amorphous InGaZnO4 (cooled at 270 K/ps), Ga atom (bonded to 4 O; 2.98 Å from the defect) at interstitial H (charge +1; as a hydroxyl; nearest metals In at 2.5 Å, Zn at 2.5 Å, Zn at 2.7 Å, Zn at 2.7 Å and In at 2.7 Å) | LAK on r2SCAN geometries (remark: such values missed their lab check; a learned potential made the glass) | ⁷¹Ga quadrupole coupling C_Q (eQV_zz/h) 20.2 MHz